Crystal	Space group	Case	Functional	Remark	Result
Ba2MgS3	Immm	-	MACE-MPA-0 (machine-learned potential)	without LO-TO splitting	highest zone-center phonon frequency 238 cm⁻¹
HgAl2SeTe3	P1, No. 1	-	PET-OMat-S (machine-learned potential)	-	bulk modulus 28 GPa
Zr2N	I4_1/amd, No. 141	+1.5% biaxial strain in the (001) plane	HSEsol	-	volume 16 Å³ per atom
Au3TaSSe3	R3m, No. 160	-	PBEsol	doubtful	static dielectric constant 9